DFT results

Within DFT (LDA), C18H18Cl2N2O2 (P-1, triclinic) is found to have a theoretical lowest direct band-gap energy E_dir of 2.786 eV.